Computed values

a rhombohedral AlGaFe3(10-11) slab (space group R-3m) (film thickness 12.5 Å) was studied in r²SCAN, where its computed energy band gap equals 0.0 eV.
Within r²SCAN+rVV10, cubic NiFr2Cl6 (space group Fm-3m) is found to have a computed energy band gap of 1.0 eV.
a rhombohedral Al2Cu5(10-11) slab (space group R-3m) (film thickness 11.5 Å) was studied in r²SCAN+rVV10, where its computed energy band gap equals 0.0 eV.
a tetragonal Ni4CaGe6(001) slab (space group I-42m) (film thickness 13.1 Å) was studied in HSE, where its computed energy band gap equals 0.0 eV.
Within r²SCAN, the (100) surface of Ba6Mg2In (space group Fmmm) (9.1 Å film) is found to have a computed energy band gap of 0.0 eV.
Within HSE, tetragonal Pd4Te (space group P-42_1c) is found to have a computed energy band gap of 0.0 eV.
A slab model of the (101) surface of Sc2O (≈12 Å thick, Sc → La substitution at the outermost Sc sites) was studied in HISS+SOC, where its computed energy band gap equals 0.0 eV.
Within HSE06+D3(BJ), At2Br (space group C2) is found to have a computed energy band gap of 1.6 eV.
hexagonal ScRbTe2 (space group P6_3/mmc) was studied in HSE, where its computed energy band gap equals 1.7 eV.
Within GGA-PBEsol, trigonal HgCd3S2Te2 (space group P3m1) is found to have a computed energy band gap of 0.0 eV.
Within HSE, the (001) surface of LiGaSi2O6 (space group C2/c) (9.9 Å film) is found to have a computed energy band gap of 4.0 eV.
Within HISS, hexagonal GaLa6Sb2 (space group P-62m) is found to have a computed energy band gap of 0.0 eV.
a tetragonal Cu2MgSiS4(100) slab (space group I-42m) (film thickness 13.4 Å) was studied in HSE, where its computed energy band gap equals 2.3 eV. When bulk Cu2MgSiS4 (orthorhombic, Pmn21) is measured, the band gap is 3.2 eV.
Within AM05, monoclinic Pt3PdSi8 (space group C2/m) is found to have a computed energy band gap of 0.0 eV.
Within HSE, a slab model of the (001) surface of HfNiAs2 (thickness: approx. 13 Å, indexing: ordered cell, substitution: Bi for outermost As) is found to have a computed energy band gap of 0.0 eV.
a monoclinic TaInBaO5(010) slab (space group C2/c) (film thickness 9.7 Å) was studied in GGA-PBEsol, where its computed energy band gap equals 1.1 eV.